Q: What does RPBE ΔSCF on r²SCAN+rVV10 geometries give for a surface Ru atom (bonded to O and 9 Ru, and to Ga of the adsorbate; 1.1 Å below the adsorbate-free surface's top heavy atom; one of 2 alike) beside reacted GaCl3 (split into ClGa (on Ru) and 2 × Cl (on Ru)) on O-precovered Ru(0001) (0.25 ML, hcp sites, 2×2) (surface concentration Γ = 0.99 nm⁻²) (remark: its lab check passed, but had no case like this; other products may be lower)?
A: The Ru 3d5/2 core-level binding energy (CLBE, Fermi-level reference, aligned to one measured peak) is 280.02 eV and the Ru 3d5/2 BE shift from the substrate signal is 0.02 eV.